Simulation summary

When anatase-phase TiO2 with 1 Be substituted for Ti and 1 O atom removed in a cell of 16 formula units (most stable of the configurations tested, unstressed) is calculated with r²SCAN+rVV10 (remark: this method missed its lab check; the rutile cell is partly reconstructed; the rutile cell can't hold a distortion that may lower it; these methods wrongly put other TiO2 phases below rutile), the energy relative to the rutile phase is 28.2 meV per formula unit.
We ran transition-state theory with Eckart tunneling on PBE0-D3(BJ)//ωB97X-D3(BJ) on the gas-phase addition pathway from RuOF4 + HCl to Ru(OH)ClF4 (remark: not checked against measurements; spin-contaminated; needs a change of spin, so may be far slower; may be far slower at low pressure) and found that its log10 of the rate constant in cm³ molecule⁻¹ s⁻¹ (100 °C, triplet path, high-pressure limit) is -26.0, its log10 of the rate constant in cm³ molecule⁻¹ s⁻¹ (200 °C, triplet path, high-pressure limit) is -23.1, its log10 of the rate constant in cm³ molecule⁻¹ s⁻¹ (300 °C, triplet path, high-pressure limit) is -21.1 and its log10 of the rate constant in cm³ molecule⁻¹ s⁻¹ (400 °C, triplet path, high-pressure limit) is -19.7.
When an H atom (of a hydroxyl; nearest O at 0.972 and 2.12 Å; its O has Ga at 1.92 Å (which has 5 O), Ga at 1.99 Å (6 O)) at interstitial H (charge -1; as a hydroxyl; nearest metals Ga at 2.3 Å, Ga at 2.5 Å, Ga at 2.6 Å, Ga at 2.9 Å and Ga at 3.2 Å) in amorphous Ga2O3 (a-Ga2O3) is calculated with HSE06 on r²SCAN geometries (remark: such values missed their lab check, which had only other elements; a learned potential made the glass; metals trap two of the electrons, and in HSE06 such forms are almost never as stable as charge +1; includes a lasting rearrangement of the glass), the quadrupole coupling C_Q of ²H is 0.277 MHz and the field-gradient asymmetry η is 0.06.
When a vacancy on the O sublattice in corundum (Al2O3) (lowest formation energy configuration for each q) is calculated with DFT-HSE06 (remark: not checked against measurements), the change in formation energy at a hydrostatic volume change of -1.5% (charge 0) is -29 meV, the change in formation energy at a hydrostatic volume change of +1.5% (charge 0) is 22 meV, the change in formation energy at -2% biaxial strain in the (001) plane (charge 0) is -81 meV, the change in formation energy at +2% biaxial strain in the (001) plane (charge 0) is 33 meV, the change in formation energy at -1% strain under uniaxial stress along [100] in the most favourable orientation (charge 0) is -21 meV and the change in formation energy at +1% strain under uniaxial stress along [100] in the most favourable orientation (charge 0) is -10 meV.
When an O atom (bonded to 2 In and 1 Zn; 1.83 Å from the defect) at an O vacancy holding one H (charge +1; as H on metal; the missing O was bonded to 3 In and 1 Zn; nearest metals In at 1.8 Å, In at 2.5 Å, In at 2.8 Å, In at 2.9 Å and Zn at 3.0 Å) in InGaZnO4 in a low-density amorphous state at 5.53 g/cm³ is calculated with DFT-r2SCAN (remark: such values missed their lab check; a learned potential made the glass), the quadrupole coupling C_Q of ¹⁷O is 4.88 MHz and the field-gradient asymmetry η is 0.65.
We ran rev-vdW-DF2 on the reaction AlH3Cl* → AlH2Cl* + H* on Al-terminated Al3Ti(110) (remark: this method missed its lab check; the saddle is mainly another motion than the bond's breaking) and found that its activation barrier from the adsorbed reactant is 0.16 eV.
We ran PBEsol ΔSCF on r²SCAN geometries on a Ge atom occupying a Si lattice site neighboring a vacancy on the C sublattice in 4H-SiC (4H polytype, charge +2, on the C site with 4 Si at 1.89 Å and the Si site with 4 C at 1.89 to 1.90 Å, atom: C with 3 Si at 1.87 to 1.91 Å and 1 Ge at 1.95 Å, 2.0 Å from the defect) (remark: such values missed their lab check) and found that its core-level C 1s binding-energy shift (relative to the same site in the perfect crystal) is 0.85 eV and its core-level C 1s binding-energy shift (relative to the mean over C's sites in the perfect crystal) is 0.87 eV.
When the aqueous cleavage of the Al-N bond of Al(OH)2(H2O)-NHAl(OH)2(H2O) (a cluster model of AlN) by HF with H3O⁺ (3 further explicit waters, etchant at 1 mol/L, its parts already together, a path on which the metal first binds the new group) is calculated with ωB97M-V/C-PCM//B3LYP-D4 (remark: this method missed its lab check; the metal has fewer neighbors than in many solids, so may react far more easily than its film; the metal may hold too few waters; ωB97M-V's barriers on metals are below measured ones; forms with a further bridge, which can be much lower, were left out), the Gibbs energy barrier at 25 °C (largest rise from the reactants or any minimum reached first) is 78.3 kJ/mol and the log10 of the Eyring rate per bond in s⁻¹ (25 °C, 1 mol/L of preassociated etchant) is -0.9.